Compound & Space group & Method & Remark & Result \\
\hline
monoclinic InHCl$_2$ & No. 11 & rev-vdW-DF2 & - & bulk modulus 9 GPa \\
hexagonal Nb$_4$Zn$_3$ & No. 191 & LDA & without LO-TO splitting & highest zone-center phonon frequency 314 cm-1 \\
rhombohedral BaTiH$_4$ & No. 166 & r2SCAN & - & density of states within about 0.2 eV of the Fermi level 0.477 states/eV per atom; shear modulus (Hill average) 29.14 GPa; Young's modulus (Hill average) 75.06 GPa; elastic constant C11 75.92 GPa; elastic constant C12 34.37 GPa; elastic constant C13 49.71 GPa \\
AsSeBr & P63mc & rev-vdW-DF2 & - & elastic constant C13 11.92 GPa; elastic constant C33 32.90 GPa; elastic constant C44 9.96 GPa; Poisson's ratio (Hill average) 0.261 \\